## isolated Cu adatom on Cu(111) with 0.25 ML of Si substituted into the surface layer
DFT-PBEsol results
remark: not checked against measurements; the added element's arrangement is assumed
lowest hopping diffusion barrier: 0.227 eV